1. trigonal lithium niobate: r2SCAN meta-GGA net magnetization 0.00 μ_B/atom
2. Ca<sub>4</sub>MnO<sub>5</sub> (C2/m): r2SCAN+U net magnetization 0.00 μ_B/atom